Q: What does MS2 give for Co3Si2Ge in P-3m1 (remark: doubtful: it includes the strain energy of another functional's geometry)?
A: The ΔH_mix relative to CoSi (Pm-3m) and CoGe (Pm-3m) is 23.39 meV atom⁻¹.